## TiNiO3 [R32], R32 ordering, 12% unlike pairs
r2SCAN meta-GGA results
volumetric mass density: 5.010 g/cm^3
mean distance to the closest neighbouring atom: 1.914 Å
lattice parameter along the a axis: 5.068 Å
c: 27.64 Å
experiment: TiNiO3 (hexagonal, R-3): density 5 g/cm³ (298 K)

## Tl2AsGeH [P21/m]
r²SCAN+rVV10 results
volumetric mass density: 7.938 g/cm^3
mean distance to the closest neighbouring atom: 2.305 Å
lattice parameter along the a axis: 5.920 Å
lattice parameter b: 3.721 Å
c: 10.62 Å
angle β between the conventional lattice vectors a and c: 94.49 degrees